Calculated properties

r²SCAN predicts that the (11-20) surface plane of BeZn3S2Se2 (space group R3m, rhombohedral) (7.6 Å slab) has a calculated energy band gap of 3.05 eV. PBEsol+DMFT predicts that CaTi2O4 (space group Cmcm) has a calculated energy band gap of 0.00 eV. HSE gives the (11-20) surface plane of LaPdSi (space group P63/mmc, hexagonal) (8.4 Å slab) a calculated energy band gap of 0.00 eV. GGA-PBEsol gives the (110) surface of Ge2Si3 (space group C2/c) (9.3 Å film, hydrogen-capped) a calculated energy band gap of 1.25 eV. GGA-PBEsol predicts that Y2CrMnO6 (space group P21/c, monoclinic) (remark: not the ground state) has a calculated energy band gap of 0.19 eV. HISS+SOC gives a two-dimensional structure of Li2SeI6 (space group R-3, rhombohedral) (3-layer slab) a calculated energy band gap of 2.45 eV. N12-SX gives the (100) surface plane of Cs2VOF5 (space group I4mm, tetragonal) (12.4 Å slab) a calculated energy band gap of 4.57 eV. GGA-PBEsol gives Co4BC (space group Fdd2) a calculated energy band gap of 0.00 eV. HSE03 predicts that ZrBrCl (space group P21/m, monoclinic) has a calculated energy band gap of 0.70 eV. HSE12 gives the (100) surface plane of FeSeO4 (space group Pmn21, orthorhombic) (11.9 Å slab) (remark: not the ground state; doubtful: the cell isn't fully relaxed) a calculated energy band gap of 3.78 eV. LDA predicts that the (110) surface plane of CsCl-type LaTl (11.1 Å slab) has a calculated energy band gap of 0.00 eV. r²SCAN predicts that NaHf2ZrO6 (space group Cm) has a calculated energy band gap of 0.00 eV.